{"compound": "Al4 As6 Ga1 In1", "space_group": "#156", "system": "V(Al)⁰ (site 4 of 4), supercell size: 48 atoms, reference: pure elements", "method": "GGA-PBEsol", "remark": "doubtful", "defect formation energy [eV]": 3.49}
{"compound": "Al1 Mo1 Ti2", "space_group": "#123", "system": "(110) face, 6.8 Å thin film", "method": "HSEsol+SOC", "remark": "doubtful: it includes the strain energy of another functional's geometry", "surface energy [J/m2]": 2.52}
{"compound": "S3 Sn2 Te1", "system": "Nb(Sn) (next to 4 S and 2 Te) in a sheet, 1/12 substitution", "method": "HSE", "calculated widest gap near the Fermi level [eV]": 0.803, "calculated gap between filled and empty levels [eV]": 0.000}
{"compound": "Au2 Mg3 Zr1", "space_group": "#26", "system": "(110) face, 8.1 Å thin film", "method": "HISS", "remark": "doubtful: it includes the strain energy of another functional's geometry", "surface energy [J/m2]": 1.23}
{"compound": "Al1 Co2 Si2", "space_group": "#164", "system": "Na(Si), Na doping level: 25%", "method": "r²SCAN", "density of states within about 0.4 eV of the Fermi level [states/eV per atom]": 0.601}
{"compound": "Mg1 O2 Zn1", "space_group": "#115", "system": "(100) face, 4.9 Å thin film", "method": "r²SCAN", "electron affinity [eV]": 3.24}
{"compound": "La3 Pd1 Zn1", "space_group": "#12", "system": "(110) face, 10.4 Å thin film", "method": "HSE", "calculated band gap [eV]": 0.00}
{"compound": "As3 In4 P1", "space_group": "#31", "system": "(100) face, 10.7 Å thin film", "method": "GGA-PBEsol", "ionization energy [eV]": 4.93}
{"compound": "As1 C1 Sc3", "space_group": "#63", "system": "(100) face, 5.3 Å thin film", "method": "SOGGA", "density of states within about 0.2 eV of the Fermi level [states/eV per atom]": 0.865}
{"compound": "Sc2Hf3N4", "space_group": "P-3m1", "system": "W substituting for Hf (3-fold site), 1 in 12", "method": "r2SCAN+SOC", "density of states within about 0.4 eV of the Fermi level [states/eV per atom]": 0.256}
{"compound": "B8 Hf1 Nb4 Ta1", "space_group": "#12", "method": "OFR2", "volume [Å³/atom]": 10.5}
{"compound": "Al2 La1 Pd4 Zn1", "space_group": "#166", "system": "Zn(Al)⁰, supercell size: 32 atoms, reference: pure elements", "method": "r²SCAN", "defect formation energy [eV]": 0.74}
{"compound": "Au4 Pd2 Ti1", "space_group": "#12", "method": "GGA-PBEsol", "density of states within about 0.4 eV of the Fermi level [states/eV per atom]": 0.504}
{"compound": "Ca1 Pt1 Ru1 Si2", "space_group": "#119", "method": "GGA-PBEsol", "density of states within about 0.4 eV of the Fermi level [states/eV per atom]": 0.350}
{"compound": "Rh4 Sc2 Sn1 Zn1", "space_group": "#166", "system": "(101̄0) face, 3.8 Å thin film", "method": "HSE", "density of states within about 0.2 eV of the Fermi level [states/eV per atom]": 0.265}
{"compound": "Al4 La1 Sc1", "space_group": "#12", "method": "rSCAN", "density of states within about 0.4 eV of the Fermi level [states/eV per atom]": 0.543}